When a La<sub>Zr</sub>-Va<sub>O</sub> pair in monoclinic zirconia (charge 0, spin 1/2, on the O site with 3 Zr at a mean 2.09 Å, about C1 symmetry, nucleus: Zr with 7 O at 2.04 to 2.29 Å, 3.46 Å from the atom with the most spin) is calculated with PBEsol on HSE06 geometries, the net spin on the atom (in its Voronoi cell) is 0.006 electrons.

When Al on Si's site next to Hf on Si's site in β-Si3N4 (P63/m) (charge 0, spin 1/2, about Cs symmetry, nucleus: Si with 4 N at 1.73 to 1.75 Å, 3.26 Å from the atom with the most spin, mean of 2 alike) is calculated with r²SCAN on HSE06 geometries, the net spin on the atom (in its Voronoi cell) is 0.000 electrons.

We ran DFT-HSE06 on N on O's site next to N on O's site in Si2N2O (Cmc21) (charge -1, spin 1/2, about Cs symmetry, nucleus: Si with 1 O at 1.62 Å and 3 N at 1.72 Å, 4.17 Å from the atom with the most spin, mean of 2 alike) (remark: this charge is never the stable one) and found that its net spin on the atom (in its Voronoi cell) is 0.003 electrons, its net s spin on the atom (in its PAW sphere) is 0.001 electrons, its net p spin on the atom (in its PAW sphere) is 0.001 electrons and its net d spin on the atom (in its PAW sphere) is 0.001 electrons.

When a pair made of sulfur replacing carbon and vanadium replacing silicon in 4H-silicon carbide (P6<sub>3</sub>mc, #186) (4H polytype, charge 0, spin 3/2, on the quasi-cubic site of C and the quasi-cubic site of Si, about Cs symmetry, nucleus: V with 4 C at 2.02 to 2.49 Å and 1 S at 2.30 Å, part of the defect and with the most spin) is calculated with r²SCAN on HSE06 geometries, the net spin on the atom (in its Voronoi cell) is 2.107 electrons.

We ran DD-PBE0 on HSE06 geometries on an Al<sub>In</sub>-Mo<sub>In</sub> pair in bixbyite indium oxide (Ia-3, #206) (charge +1, spin 1, on the In site with 6 O at a mean 2.18 Å and the In site with 6 O at a mean 2.19 Å, about C1 symmetry, nucleus: Mo with 6 O at 2.01 to 2.17 Å, part of the defect and with the most spin) and found that its net spin on the atom (in its Voronoi cell) is 1.629 electrons.

We ran DD-PBE0 on HSE06 geometries on a Sn<sub>Ge</sub>-Va<sub>Si</sub> pair in zinc-blende SiGe (F-43m, #216) (an ordered alloy, charge -1, spin 1/2, about Cs symmetry, nucleus: Ge with 3 Si at 2.39 to 2.45 Å and 1 Sn at 3.02 Å, with the most spin, mean of 2 alike) (remark: sensitive to the k-mesh) and found that its net spin on the atom (in its Voronoi cell) is 0.151 electrons.

We ran r²SCAN on HSE06 geometries on F on O's site next to F on O's site in alpha-Al2O3 (R-3c) (charge -1, spin 1/2, about C1 symmetry, nucleus: F with 2 Al at 1.89 to 1.93 Å and 1 F at 2.06 Å, part of the defect, 1.89 Å from the atom with the most spin) (remark: this charge is never the stable one) and found that its net spin on the atom (in its Voronoi cell) is 0.050 electrons.

We ran DFT-HSE06 on the Ir<sub>Hf</sub> defect in monoclinic hafnium oxide (P2<sub>1</sub>/c, #14) (charge -2, spin 1/2, about C1 symmetry, nucleus: Hf with 7 O at 2.04 to 2.30 Å, 3.59 Å from the atom with the most spin) (remark: this charge is never the stable one) and found that its net spin on the atom (in its Voronoi cell) is 0.007 electrons, its net p spin on the atom (in its PAW sphere) is 0.001 electrons and its net d spin on the atom (in its PAW sphere) is 0.007 electrons.

When a P<sub>Si</sub>-Y<sub>Zr</sub> pair in zircon-type ZrSiO<sub>4</sub> (charge +1, spin 1/2, about Cs symmetry, nucleus: Si with 4 O at 1.59 to 1.69 Å, 1.69 Å from the atom with the most spin) is calculated with PBEsol on HSE06 geometries, the net spin on the atom (in its Voronoi cell) is -0.007 electrons.

When a N<sub>O</sub>-Si<sub>Y</sub> pair in bixbyite yttrium oxide (charge -1, spin 1/2, on the Y site with 6 O at a mean 2.28 Å, about C1 symmetry, nucleus: Si with 3 O at 1.69 to 1.73 Å and 1 N at 1.74 Å, part of the defect, 3.77 Å from the atom with the most spin) is calculated with PBEsol on HSE06 geometries (remark: this charge is never the stable one), the net spin on the atom (in its Voronoi cell) is 0.005 electrons.

When vanadium replacing aluminum in wurtzite aluminum nitride (P6<sub>3</sub>mc, #186) (charge 0, spin 1, about C3v symmetry, nucleus: V with 4 N at 1.96 to 2.01 Å, part of the defect and with the most spin) is calculated with PBEsol on HSE06 geometries, the net spin on the atom (in its Voronoi cell) is 1.766 electrons.

We ran DFT-HSE06 on Al on Hf's site next to F on O's site in HfZrO4 (Pc) (polar orthorhombic phase, Hf and Zr in alternate (001) planes, charge -1, spin 1/2, on the O site with 2 Hf and 1 Zr at a mean 2.11 Å, about C1 symmetry, nucleus: Zr with 6 O at 2.05 to 2.25 Å and 1 F at 2.56 Å, with the most spin) and found that its net spin on the atom (in its Voronoi cell) is 0.496 electrons, its net s spin on the atom (in its PAW sphere) is 0.047 electrons, its net p spin on the atom (in its PAW sphere) is 0.001 electrons, its net d spin on the atom (in its PAW sphere) is 0.358 electrons and its net f spin on the atom (in its PAW sphere) is 0.001 electrons.